BN [F-43m], (110) surface, 19.1 Å film by non-SCC DFTB+LJ (tight binding) → surface energy per unit area 1.7 J/m²
FePd [P63/mmc], (10-10) surface, 4.6 Å film by MEAM (force field) → surface energy per unit area 1.8 J/m²
chalcopyrite copper gallium diselenide (110), 9.9 Å thick film by PET-OMAD-S+D3(BJ) (machine-learned potential) → surface energy per unit area 0.7 J/m²
monoclinic Al2GaLi3O6 (100) [No. 12], 8.7 Å thick film by SevenNet-0 (machine-learned potential) → surface energy per unit area 1.8 J/m²
BiAsO4 [I41/a], (001) surface, 8.9 Å film by RPBE (remark: doubtful: it includes the strain energy of another functional's geometry) → surface energy per unit area 0.3 J/m²
orthorhombic palladium monosilicide (010), 6.9 Å thick film by r2SCAN meta-GGA (remark: doubtful: it includes the strain energy of another functional's geometry) → surface energy per unit area 1.5 J/m²
orthorhombic CoNi2Si6 (001) [No. 71], 5.7 Å thick film by GGA-PBEsol → surface energy per unit area 1.7 J/m²
monoclinic FeS2Se2Ti2 (001) [No. 12], 15.7 Å thick film by MACE-MPA-0 (machine-learned potential) → surface energy per unit area 1.0 J/m²